Computed values

With PBEsol, we obtain for Ca3Cd2Se4Te [Cm, #8] a frequency of the highest optical mode at Γ in the computed cell of 201.9 1/cm.